orthorhombic CsRbLu2O4 (Pnma); r2SCAN+U, at the excited state's structure; E_CBM − E(Eu²⁺ 5d) 1.13 eV